{"formula": "a-SiOₓ (x = 1.75, Si40O70 model)", "case": "reaction Si-O + HBr → Si-Br + H-O of one molecule with one Si-O bond, one representative site, d(Si–O) = 1.63 Å, ∠Si–O–Si = 137°, attacked Si bound to 4 O, leaving O to 2 Si", "xc": "r2SCAN+rVV10", "remark": "the glass is a bond-switching model", "zero-point correction to the energy of the molecule beside the bond before it reacts (relative to the free gas and the empty glass) [eV]": 0.05, "zero-point correction to the reaction energy (from the free gas and the empty glass) [eV]": 0.14}
{"formula": "silicon-rich amorphous SiN:H containing 13 at.% hydrogen (modeled as Si52N56H16)", "case": "reaction Si-Si + HCl → Si-Cl + H-Si of one molecule with one Si-Si bond, at one 2.43 Å bond picked for a low transition state, with the attacked Si bonded to 1 H, 2 N and 1 Si, and the leaving Si to 3 N and 1 Si at angles of 91°, 98° and 145° to the bond", "xc": "r2SCAN+rVV10", "remark": "the glass is a bond-switching model", "zero-point correction to the energy of the molecule beside the bond before it reacts (relative to the free gas and the empty glass) [eV]": 0.06, "zero-point correction to the transition-state energy (relative to the free gas and the empty glass) [eV]": -0.02, "zero-point correction to the reaction energy (from the free gas and the empty glass) [eV]": 0.12}